First-principles data

[RPBE molecular dynamics] (111) face of copper, initially clean, with 9.1 Cl per nm² added, one impact of a neutral 50 eV Ar atom, incident along the normal, aimed at a point 0.1 Å from the highest Cu atom, on a line that passes 1.83 Å from Cl 1.6 Å above the top and 1.97 Å from Cl 1.6 Å above the top, slab at 0 K (remark: not checked against measurements; one trajectory, not a mean): kinetic energy of the scattered Ar = 2.16 eV, reflected Ar energy as a percentage of its incident energy = 4.3 %
[r2SCAN molecular dynamics] β-Si₃N₄(0001) (clean, reconstructed surface), one impact of a neutral 15 eV Ar atom, incident along the normal, aimed at a point 0.1 Å from the highest Si atom, on a line that passes 0.10 Å from Si 0.6 Å below the top and 1.66 Å from N at the top, slab at 0 K (remark: not checked against measurements; one trajectory, not a mean): kinetic energy of the scattered Ar = 2.28 eV, reflected Ar energy as a percentage of its incident energy = 15.2 %, outgoing angle of the reflected argon atom with respect to the surface normal = 15 °, angular deflection of the scattered argon from its initial direction = 165 °
[RPBE molecular dynamics] fluorinated monoclinic HfO₂(1̄11) surface with 18.3 F atoms per nm², one impact of a neutral 75 eV Ar atom, incident along the normal, aimed at a point 0.1 Å from the highest atom, which is F, on a line that passes 0.08 Å from F 1.8 Å above the top and 0.69 Å from Hf at the top, slab at 0 K (remark: not checked against measurements; the slab relaxed to another structure in this functional; one trajectory, not a mean): kinetic energy of the scattered Ar = 0.78 eV, reflected Ar energy as a percentage of its incident energy = 1.0 %
[r2SCAN molecular dynamics] bare amorphous InGaZnO4, one impact of a neutral 25 eV Ar atom, incident along the normal, on a line that passes 0.86 Å from O 2.0 Å below the top and 1.02 Å from Zn 2.0 Å below the top, slab at 0 K (remark: not checked against measurements; one trajectory, not a mean; a learned potential made the glass): kinetic energy of the scattered Ar = 2.38 eV, reflected Ar energy as a percentage of its incident energy = 9.5 %, outgoing angle of the reflected argon atom with respect to the surface normal = 22 °, angular deflection of the scattered argon from its initial direction = 158 °
[r2SCAN molecular dynamics] free monolayer of h-BN, one impact of a neutral 15 eV Ar atom, incident along the normal, aimed at a point 0.1 Å from the highest B atom, on a line that passes 0.10 Å from B at the top and 1.38 Å from N at the top, slab at 0 K (remark: not checked against measurements; one trajectory, not a mean): kinetic energy of the scattered Ar = 0.87 eV, reflected Ar energy as a percentage of its incident energy = 5.8 %, outgoing angle of the reflected argon atom with respect to the surface normal = 1 °, angular deflection of the scattered argon from its initial direction = 179 °